compound & symmetry & functional & calculated energy gap of the non-polar reference [eV] \\
\hline
Y2CuTiS5 & Cmc21 & r2SCAN meta-GGA & 0.46 \\